{"compound": "GaAl2PAs2", "space_group": "P3m1", "system": "at 1 GPa", "method": "HSE06@PBE", "theoretical energy band gap [eV]": 1.9}
{"compound": "β′-AgZn", "space_group": "Pm3̄m", "method": "PBE+SOC", "theoretical energy band gap [eV]": 0.0, "observed": "AgZn (phase not stated): band gap = 0 eV (metallic, no gap)"}
{"compound": "BAl2N3", "space_group": "Immm", "method": "PBE", "theoretical energy band gap [eV]": 2.3}
{"compound": "trigonal In₂Ge₂O₅", "space_group": "P3̄m1", "system": "at the lattice parameters of Sc₂Ge₂O₅", "method": "HSEsol", "theoretical energy band gap [eV]": 1.3}
{"compound": "Hf2VN3", "space_group": "P2/m", "system": "+1.2% biaxial strain in the (001) plane", "method": "PBEsol", "theoretical energy band gap [eV]": 0.0}
{"compound": "monoclinic In₄Ga₄SSe₇", "space_group": "Pm", "system": "+2.4% axial strain along [010] at fixed cross-section", "method": "r2SCAN+rVV10", "theoretical energy band gap [eV]": 0.7}
{"compound": "monoclinic Pb₂Sn₄Se₃Te₃", "space_group": "P2/m", "system": "-2.4% equibiaxial strain in (001)", "method": "LDA", "theoretical energy band gap [eV]": 0.0}
{"compound": "tetragonal CeCrAsS", "space_group": "P4/nmm", "method": "HSE03", "theoretical energy band gap [eV]": 0.0}
{"compound": "Ag4AsF", "space_group": "R-3m", "system": "at 10 GPa", "method": "WC", "theoretical energy band gap [eV]": 0.0}
{"compound": "orthorhombic Sc₅InN₆", "space_group": "Cmmm", "system": "+1.5% equibiaxial strain in (100)", "method": "r2SCAN0", "theoretical energy band gap [eV]": 2.5}
{"compound": "In3GaTe2S2", "space_group": "P3m1", "method": "r2SCAN+D3(BJ)", "theoretical energy band gap [eV]": 0.9}
{"compound": "trigonal lithium indium diselenide (LiInSe₂)", "space_group": "P3m1", "method": "SCAN", "theoretical energy band gap [eV]": 0.6, "observed": "LiInSe2 (Pna21): band gap = 2.85 eV"}
{"compound": "monoclinic YAlN₂", "space_group": "Cm", "system": "at the lattice parameters of InAlN₂", "method": "r2SCAN", "theoretical energy band gap [eV]": 2.2}
{"compound": "B1 indium nitride", "system": "at the lattice parameters of ScN", "method": "PBE+SOC", "theoretical energy band gap [eV]": 0.9, "observed": "unstrained InN (P63mc): band gap = 0.7 eV (300 K, direct)"}
{"compound": "monoclinic SbSeS", "space_group": "C2/m", "system": "under 0.5 GPa", "method": "revPBE+D3(BJ)", "theoretical energy band gap [eV]": 0.5}
{"compound": "orthorhombic NaLiCrO₄", "space_group": "Cmcm", "method": "HSE06", "theoretical energy band gap [eV]": 4.0}